Simulation summary

We ran optB88-vdW//rev-vdW-DF2 on the reaction Ir(CH2CHCHCH2)(Cp)* → Ir(CH2CHCCH2)(Cp)* + H* on Ir(111) precovered with 7.4 O per nm² (1.61 nm² cell) (remark: the same calculation in rev-vdW-DF2 missed its lab check on clean surfaces' barriers) and found that its forward activation barrier from the adsorbed reactant is 0.55 eV and its transition-state energy relative to that on the clean surface, both referenced to the gas phase is 0.06 eV.
We ran r2SCAN+rVV10//rev-vdW-DF2 on *CH3CH2I → *C2H5 + *I on PF3*-precovered Rh(111), 3.0 PF3* nm⁻² (simulation cell of 1.01 nm² in the surface plane) (remark: the same calculation in rev-vdW-DF2 missed its lab check on clean surfaces' barriers; the slab's lower magnetic state isn't used) and found that its forward activation barrier from the adsorbed reactant is 0.55 eV, its reverse Ea relative to isolated adsorbed products is 1.92 eV and its transition-state energy relative to that on the clean surface, both referenced to the gas phase is 0.08 eV.
When the elementary step RuCl4* → RuCl3* + Cl* on B-covered Ru(0001) with 23.6 preadsorbed B atoms per nm² (simulation cell of 1.02 nm² in the surface plane) is calculated with RPBE//rev-vdW-DF2 (remark: the surface itself rearranges; a bond is so stretched that an adsorbate may be little more than its pieces; an adsorbed state may be short-lived; the layer has a lower arrangement that the search missed; the barrier may be far too high, as the path may not begin at the reactant's lowest pose; the layer rearranges into a higher form than its reference, and a lower one may exist; the search may have missed a lower arrangement of the layer), the forward activation barrier from the adsorbed reactant is 0.32 eV.
When the reaction CH3CH2I* → CH3CHI* + H* on Mo(110) precovered with 10.7 CO per nm² (1.12 nm² cell) is calculated with optB88-vdW//rev-vdW-DF2 (remark: the same calculation in rev-vdW-DF2 missed its lab check on clean surfaces' barriers), the forward activation barrier from the adsorbed reactant is 1.63 eV and the apparent activation barrier, referenced to the gas-phase reactant is 1.28 eV.
When the reaction NiI2* → NiI* + I* on Ni/Si-terminated NiSi(010) (axes b < a < c) is calculated with optB88-vdW//rev-vdW-DF2 (remark: the same calculation in rev-vdW-DF2 missed its lab check), the forward activation barrier from the adsorbed reactant is 0.23 eV.
When the reaction Hf(NH3)Br2* → Hf(NH2)Br2* + H* on Hf/N-terminated HfN(100) is calculated with optB88-vdW//rev-vdW-DF2 (remark: the same calculation in rev-vdW-DF2 missed its lab check; the barrier may be too low, as DFT didn't follow the whole path), the forward activation barrier from the adsorbed reactant is 0.63 eV.